Calculated properties

Task: estimate the rev-vdW-DF2 result for orthorhombic ordered W0.5Mo0.5S0.5Te1.5 (Pmc21, orthorhombic).
Answer: calculated electronic band gap 0.62 eV

Task: estimate the PBE result for orthorhombic As1 B3 N2 (Imm2, orthorhombic).
Answer: cell length a 2.860 angstrom, cell parameter along the b axis 8.619 angstrom, c-axis lattice parameter 4.046 angstrom, crystal density 4.508 g/cm^3, mean distance to the closest neighbouring atom 1.668 angstrom and shortest interatomic distance d_min 1.604 angstrom

Q: What does PBE give for cubic H3 Hg1 Na1 (Pm-3m, cubic)?
A: The volume per atom is 12.8 Å³ per atom.

Task: estimate the r2SCAN+D3(BJ)-ATM result for Bi replacing Si (site 4 of 4) in monoclinic Ir1 Si4 Ti3 (Pm, monoclinic) (x_Bi = 25%).
Answer: near-Fermi-level density of states (DOS, window half-width ≈ 0.4 eV) 0.564 states/eV per atom